Computed values

Task: estimate the r2SCAN result for LiMgCd2 in Fm-3m.
Answer: D_calc 5.42 g/cm3, E_hull (compound itself excluded from the hull) 6 meV atom⁻¹, crystal binding energy relative to isolated atoms 1.54 eV atom⁻¹ and DOS at the Fermi level 0.28 per eV per atom

Q: What does r2SCAN give for YGaH2 in Cmcm?
A: The D_calc is 5.55 g/cm3, the E_hull (compound itself excluded from the hull) is 103 meV atom⁻¹, the crystal binding energy relative to isolated atoms is 3.48 eV atom⁻¹ and the DOS at the Fermi level is 0.10 per eV per atom.